Simulation summary

With RPA@r2SCAN, we obtain for Na2CdPbO4 (space group P2/m) a formation energy per atom of -1.45 eV atom⁻¹. With rVV10, we obtain for Al2Te5 (space group C2/c) a density of 4.905 g cm⁻³, a nearest-neighbor distance averaged over all atoms of 2.708 angstrom, an a of 16.21 angstrom, a unit-cell parameter b of 4.243 angstrom, a c-axis length of 41.51 angstrom and a lattice parameter β (conventional cell) of 100.2 deg. With N12, we obtain for Pt7Mn (space group #139) (+1.5% uniaxial strain along [110], other dimensions held) a net magnetization of 0.59 Bohr magnetons per atom. Calculations on Ta2Ru5Co (space group P4/mmm) (+1.5% biaxial strain in the (100) plane) with PET-OMat-S (machine-learned potential) yield a strain-induced change in total energy of 5.881 meV/atom and a direction-averaged in-plane stress σip (positive for tension) of 4.277 GPa. With GGA-PBEsol, we obtain for V2WO6 (space group #5) (spins ferromagnetic) a formation energy per atom of -2.06 eV atom⁻¹. With LDA, we obtain for Pd3YbB2 (space group #191) (remark: doubtful: the average over energy may be far from the value at the Fermi level itself, and can even change the other way) an electronic density of states near the Fermi level (within about 0.2 eV) of 1.703 states/eV per atom. Calculations on InTe2 (space group #164) (-0.5% biaxial strain in the (10-10) plane) with EV93 yield an electronic density of states near the Fermi level (within about 0.2 eV) of 0.589 states/eV per atom and a ⟨vF⟩ of 7.005 10⁵ m/s. With r²SCAN, we obtain for SnZnAg2STe3 (space group #8) (+2% biaxial strain in the (001) plane) (remark: doubtful: so small a gap may close between the k-points) a calculated band gap of 0.05 eV. Calculations on Ru2TaMg (space group #123) with PBEsol+DMFT yield a calculated band gap of 0.00 eV. Calculations on GaAl3Zn2Te8 (space group #5) with PET-OMAD-S (machine-learned potential) yield a formation energy per atom of -0.39 eV atom⁻¹. Calculations on In2Zn (space group #225) with r²SCAN (remark: doubtful) yield a ⟨vF⟩ of 13.77 10⁵ m/s. With rMS-RPBEl, we obtain for YRh2P2 (space group P4/nmm) an electronic density of states near the Fermi level (within about 0.2 eV) of 0.449 states/eV per atom. With r²SCAN, we obtain for NbTi2Sb (space group #123) a volume per atom of 18.1 Å³/atom. Calculations on AgSrSb (space group #187) with PBEsol+D3(BJ) yield an electronic density of states near the Fermi level (within about 0.2 eV) of 0.160 states/eV per atom. Calculations on W4Ag (space group I4/m) with HISS yield an electronic density of states near the Fermi level (within about 0.2 eV) of 0.473 states/eV per atom, a Hill-averaged shear modulus GH of 94.73 GPa, an E_VRH of 255.7 GPa, a c11 of 410.2 GPa, a c12 of 182.7 GPa and a c13 of 233.6 GPa. Calculations on Zn10PdNi (space group #44) (+1.5% uniaxial strain along [010]) with HSE06 yield an electronic density of states near the Fermi level (within about 0.4 eV) of 0.241 states/eV per atom, a strain-induced change in total energy of 1.228 meV/atom and an axial stress under uniaxial loading (tensile positive) of 1.879 GPa. With LDA, we obtain for Pd4RuTa (space group #216) (on the lattice of TaRuNi4) an electronic density of states near the Fermi level (within about 0.2 eV) of 0.778 states/eV per atom. Calculations on Ti2VSi3C6 (space group #156) with TASK yield an electronic density of states near the Fermi level (within about 0.4 eV) of 0.263 states/eV per atom. With r²SCAN, we obtain for Mg2CuGaSe4 (space group I-4) (at 6 GPa) a calculated minimum direct band gap of 1.885 eV. With HSE06+D3(BJ), we obtain for Cu4Sb4Se3STe4 (space group #6) (-1% biaxial strain in the (001) plane) a calculated band gap of 0.87 eV. With r2SCAN+D3(BJ), we obtain for Mo2Re2SSe7 (space group Cm) (-1.6% uniaxial strain along [001]) a volume per atom of 19.9 Å³/atom. Calculations on Pt3NiTe4 (space group #69) (+2% biaxial strain in the (001) plane) with GGA-PBEsol yield an electronic density of states near the Fermi level (within about 0.2 eV) of 0.160 states/eV per atom, a strain-induced change in total energy of 5.763 meV/atom and a direction-averaged in-plane stress σip (positive for tension) of 1.914 GPa. With r²SCAN, we obtain for B19 PdTi (-1% uniaxial strain along [001]) an electronic density of states near the Fermi level (within about 0.2 eV) of 1.080 states/eV per atom, a ⟨vF⟩ of 3.180 10⁵ m/s, a strain-induced change in total energy of 0.931 meV/atom and an axial stress under uniaxial loading (tensile positive) of -1.725 GPa. Calculations on an atomically thin sheet of ZnSnSe2 (+3.6% biaxial strain in its plane) with GLLB-SC yield a calculated minimum direct band gap of 2.014 eV. With HSE06, we obtain for ZnSnSSe (space group #156) (+3% biaxial strain in the (0001) plane) a calculated minimum direct band gap of 1.210 eV and a hole conductivity effective mass (directional harmonic mean) of 0.406 m₀. Calculations on MnRaTeO6 (space group #149) with SCAN yield a lowest optical-branch frequency at the BZ center (negative for an imaginary mode) of 73.41 cm-1. With r²SCAN, we obtain for Fe2Ba3O5 (space group #71) a net magnetization of 0.76 Bohr magnetons per atom. Calculations on a sheet of As4S3Te3 (+1.5% biaxial strain in its plane) with HSE06@PBE yield a calculated band gap of 1.27 eV. With rev-vdW-DF2, we obtain for NbS2 (niobium disulfide) (space group #194) an electronic density of states near the Fermi level (within about 0.4 eV) of 0.595 states/eV per atom. With GGA-PBEsol, we obtain for Co3Si (space group #221) (no spin) an a of 3.434 angstrom, a density of 8.405 g cm⁻³ and a nearest-neighbor distance averaged over all atoms of 2.428 angstrom. Calculations on ScLuH2ClI3 (space group #156) with HSE06+D3 yield a density of 5.653 g cm⁻³, a nearest-neighbor distance averaged over all atoms of 2.558 angstrom, an a of 3.788 angstrom, a c-axis length of 30.16 angstrom and an average Lu-site bond length (3 nearest neighbors) of 2.188 angstrom. With HSE06, we obtain for Sr2RhPtSi2 (space group P-4m2) a calculated band gap of 0.00 eV.